First-principles data

* the first intermediate in the aqueous oxidation of the Si-Si bond of SiHF2-SiH3 (a cluster model of silicon) by H2O2 with F⁻, 3 further explicit waters, etchant at 1 mol/L, its parts already together, multistep oxidation; at this point: adduct: ωB97M-V/SMD//B3LYP-D4 Si-Si Wiberg bond order (bond to the leaving group) 0.92, intrinsic atomic orbital charge on the central Si 1.30 e, intrinsic atomic orbital charge on the leaving Si 0.31 e, Si-O Wiberg bond order (new bond) 0.35
* the fifth transition state in the aqueous oxidation of the Si-Si bond of SiF3-SiF3 (a cluster model of silicon) by H2O2, 3 further explicit waters, etchant at 1 mol/L, multistep oxidation; at this point: H transfer: ωB97M-V/SMD//B3LYP-D4 Si-Si Wiberg bond order (bond to the leaving group) 0.78, intrinsic atomic orbital charge on the central Si 1.60 e, intrinsic atomic orbital charge on the leaving Si 1.51 e
* third transition state in the aqueous oxidation of the Si-Si bond of SiF3-SiH2SiH3 (a cluster model of silicon) by H2O2, 3 further explicit waters, etchant at 1 mol/L, multistep oxidation; at this point: Si-O forms, Si-Si breaks, O-O breaks and H transfer: ωB97M-V/SMD//B3LYP-D4 Si-Si Wiberg bond order (bond to the leaving group) 0.68, intrinsic atomic orbital charge on the central Si 1.75 e, intrinsic atomic orbital charge on the leaving Si 0.13 e
* sixth intermediate in the aqueous oxidation of the Si-Si bond of SiF3-SiF3 (a cluster model of silicon) by H2O2, 3 further explicit waters, etchant at 1 mol/L, multistep oxidation; at this point: adduct: ωB97M-V/SMD//B3LYP-D4 Si-Si Wiberg bond order (bond to the leaving group) 0.71, intrinsic atomic orbital charge on the central Si 1.69 e, intrinsic atomic orbital charge on the leaving Si 1.51 e, Si-O Wiberg bond order (new bond) 0.65
* intermediate in the aqueous oxidation of the Si-Si bond of Si(OH)2-Si on an edge of a ten-atom cage cut from silicon and capped with H, as on a (100) face (a cluster model of silicon) by H2O2 with HF, 3 further explicit waters, etchant at 1 mol/L, its parts already together, multistep oxidation; at this point: adduct: ωB97M-V/SMD//B3LYP-D4 Si-Si Wiberg bond order (bond to the leaving group) 0.85, intrinsic atomic orbital charge on the central Si 1.13 e, intrinsic atomic orbital charge on the leaving Si -0.04 e